orthorhombic KRbCo₄Se₄ (potassium rubidium cobalt selenide) in No. 65 by HSE12s (remark: doubtful) → mixing energy relative to RbCo₂Se₂ and KCo₂Se₂ in the I4/mmm structure 1.461 meV atom⁻¹